Formula, System, Functional, Remark, Result
amorphous InGaZnO4, "O atom (bonded to 2 Ga and 1 Zn; 3.54 Å from the defect) at interstitial H (charge +1; as a hydroxyl; nearest metals Zn at 2.2 Å, Zn at 2.4 Å, In at 2.5 Å, Ga at 2.7 Å and Ga at 2.8 Å)", HSE06 on r2SCAN geometries, "such values missed their lab check; a learned potential made the glass; the sign means little, as η is near 1", ¹⁷O quadrupole coupling C_Q (eQV_zz/h) 3.91 MHz
Ru(0001)-(2×2) with 0.25 ML of O in hcp sites, "Ta atom (bonded to 5 N) of intact adsorbed Ta(NMe2)5, surface coverage 0.99 nm⁻²", RPBE ΔSCF on r2SCAN+rVV10 geometries, not checked against measurements; less sure for a transition metal in a compound, "core-level Ta 4f7/2 binding-energy shift (relative to Ta bonded to 5 N in gaseous Ta(NMe2)5, after adding the adsorbate-free surface's work function) 0.26 eV"
5-cation-layer free-standing R3 HfO2(111) slab, "indexed on a 5.1 × 5.1 × 5.1 Å cell, with 1 × (OH⁻ added on the positive face and H⁺ added on the negative face) per 44 Å² cell, faces named by its polarization as cut", PBEsol on r2SCAN+rVV10 geometries, "not checked against measurements; the film left that phase as it relaxed, and what it became depends on the search", "surface excess energy per unit area relative to the parent crystal and gaseous H2O at 0 K, averaged over both sides 0.547 J/m²; E_rel w.r.t. monoclinic P21/c bulk and H2O(g) at 0 K 343.0 meV per cation"
amorphous SiO2 surface with an OH density of 4.1 nm⁻², "reaction O-H* + MoO2Cl2 → O-MoO2Cl* + HCl at a full inhibitor layer of CF3COOH (bound by CF3COOH + OH* → C2O2F3* + H2O; 3.4 per nm²), less one molecule per cell,, 1.45 nm² surface unit cell, gas-phase pressure of 10 Pa", transition-state theory on HSE06-D3(BJ)//r2SCAN+rVV10, not checked against measurements; one patch of a glass that a learned potential made; the slab has a lower form; with estimated vibrations, "log₁₀ of the net reaction rate per surface site (s⁻¹) at 250 °C, side reactions ignored -3.9; log₁₀ of the net reaction rate per surface site (s⁻¹) at 400 °C, side reactions ignored -3.3; log₁₀ of the net reaction rate per surface site (s⁻¹) at 550 °C, side reactions ignored -2.9"